Simulation summary

the third transition state in the aqueous cleavage of the W-O bond of WO2(OH)-OWO2OH (a cluster model of WO3) by two HF (3 further explicit waters, etchant at 1 mol/L, its parts already together, a path on which the metal first binds the new group; at this point: W-O breaks) was studied in ωB97M-V/SMD//B3LYP-D4, where its intrinsic atomic orbital (IAO) charge on the W center equals 2.21 e and its IAO charge on the leaving O equals -0.77 e.